DFT results

LuCu3S3 (R-3); DFT-HSE06; calculated minimum direct energy gap 2.51 eV; vs experimental value: LuCu3S3 (trigonal, P-3): band gap = 1.5 eV (thermal gap from conductivity)
Sr₂ZnSb₂ (Ibam); DFT-PBE; magnetization M 0.00 μB per atom
mercury(I) oxide (P2₁/c); DFT-PBEsol; volumetric mass density 12.00 g/cm³
KFeCoAs2 (I-4m2); DFT-r2SCAN; volumetric mass density 4.86 g/cm³; signed distance to the hull of all other phases (positive above) 20 meV per atom; cohesion energy 3.57 eV per atom; total DOS at the Fermi energy 0.17 per eV per atom
MnF3 (P6/m); r2SCAN+U; magnetization M 1.00 μB per atom
TlAgSe (P4/nmm), no spin; DFT-PBE; volumetric mass density 8.10 g/cm³; cohesion energy 2.64 eV per atom; vs experimental value: TlAgSe (TiNiSi type, Pnma): density = 8.93 g/cm³ (X-ray diffraction)
perovskite cesium calcium hydride (Pm-3m); DFT-r2SCAN; magnetization M 0.00 μB per atom
Ni2Se3 (Cmc21); DFT-r2SCAN; current spin polarization P (maximized over direction) 5 %; maximum altermagnetic spin splitting 0.19 eV; avg. altermagnetic splitting ΔE_avg 0.025 eV; energy of the lowest non-altermagnetic order relative to the lowest altermagnetic order 0.2 meV per magnetic atom